| formula | system | method | remark | energy of the parent bulk crystal relative to the bulk monoclinic (P21/c) phase [meV per cation] |
|---|---|---|---|---|
| slab model of the tetragonal Hf0.5Zr0.5O2 (110) surface (P42/nmc, free-standing, 2 cation layers) | bare surfaces, symmetry constraints applied, alternating planes of hafnium and zirconium, indices for lattice parameters 3.6, 3.6 and 5.2 Å | one-shot HSE06 on r2SCAN+rVV10 orbitals and geometries | not checked against measurements | 125.9 |
| Pmn21-HfO2 (polar orthorhombic) as a freestanding (101) slab 4 cation layers thick | indexed to lattice parameters 3.4, 5.1 and 3.8 Å, clean slab, sides designated by its bulk-truncated polarization | r2SCAN+rVV10 | not checked against measurements | 109.9 |
| a free-standing (001) film of 12 cation layers cut from polar orthorhombic (Pca21) ZrO2 | polar axis c, bare, faces named by its polarization as cut | r2SCAN on r2SCAN+rVV10 geometries | not checked against measurements | 50.0 |